Calculated properties

Diffusion of interstitial manganese in tetragonal Ta [#136] was studied in RPBE on r²SCAN geometries (remark: the same calculation in r2SCAN missed its lab check), where its highest saddle-point energy relative to the substitutional solute equals 3.01 eV.